DFT results

face-centered cubic Pt(111) deposited on 413 MAX phase AlTi4N3(0001)
functional: r²SCAN+rVV10
W_sep: 6.49 J m⁻²
shortest distance across the interface: 2.40 Å
CPD: 0.871 eV

3C-Ag(111) deposited on rhombohedral RhF3(0001), lattice match 2
functional: r²SCAN+rVV10
remark: this method failed a lab check: work of separation
W_sep: 1.48 J m⁻²

tetragonal TmOI(001) deposited on C54 RuAl2(001)
functional: r²SCAN+rVV10
W_sep: 0.335 J m⁻²
shortest distance across the interface: 2.95 Å
interfacial dipole energy: -1.23 eV

tetragonal Bi2O2Se(103) deposited on trigonal Ge2Sb2Te5(0001)
functional: r²SCAN+rVV10
W_sep: 0.381 J m⁻²
shortest distance across the interface: 3.16 Å
interfacial dipole energy: 0.0688 eV

tetragonal CuAl2(110) deposited on A15 Nb3Au(111)
functional: r²SCAN+rVV10
W_sep: 3.93 J m⁻²
shortest distance across the interface: 2.51 Å
CPD: 0.513 eV

hexagonal AuSn(10-10) deposited on tetragonal Sr3Ti2O7(001)
functional: r²SCAN+rVV10
remark: this method failed a lab check: work of separation
W_sep: 0.747 J m⁻²

bct In(101) deposited on hexagonal La(0001)
functional: r²SCAN+rVV10
W_sep: 1.97 J m⁻²
shortest distance across the interface: 3.25 Å
CPD: 0.630 eV

I-42d ZnSiAs2(110) on Fm-3m KBr(100)
functional: r²SCAN+rVV10
W_sep: 0.229 J m⁻²
shortest distance across the interface: 2.38 Å
interfacial dipole energy: 1.19 eV

cubic SrN2O6(100) deposited on tetragonal Sr2TiO4(001)
functional: r²SCAN+rVV10
W_sep: 0.278 J m⁻²
shortest distance across the interface: 2.84 Å
interfacial dipole energy: 0.394 eV

cubic LaN(100) deposited on rhombohedral NaN3(01-12)
functional: r²SCAN+rVV10
W_sep: 0.367 J m⁻²
shortest distance across the interface: 2.86 Å
interfacial dipole energy: 0.527 eV

full-Heusler Co2FeSi(111) deposited on hexagonal Ru(0001), lattice match 2
functional: r²SCAN+rVV10
W_sep: 4.71 J m⁻²
shortest distance across the interface: 2.33 Å
CPD: -0.806 eV

cubic KBr(100) deposited on orthorhombic GeS(100)
functional: r²SCAN+rVV10
W_sep: 0.290 J m⁻²
shortest distance across the interface: 3.28 Å
interfacial dipole energy: -0.460 eV

Pnma SnSe(100) on I41/amd YVO4(110)
functional: r²SCAN+rVV10
W_sep: 0.320 J m⁻²
shortest distance across the interface: 2.76 Å
interfacial dipole energy: -0.217 eV

P63/mmc BN(0001) on F-43m CdTe(111)B, fit 3
functional: r²SCAN+rVV10
W_sep: 0.332 J m⁻²
shortest distance across the interface: 2.57 Å
interfacial dipole energy: -0.728 eV

cubic TiRu(110) deposited on columbite-type CaNb2O6(010)
functional: r²SCAN+rVV10
remark: this method failed a lab check: work of separation
W_sep: 2.20 J m⁻²

P6/mmm ThNi2(10-10) on P42/mnm GeO2(100)
functional: r²SCAN+rVV10
remark: this method failed a lab check: work of separation
W_sep: 2.15 J m⁻²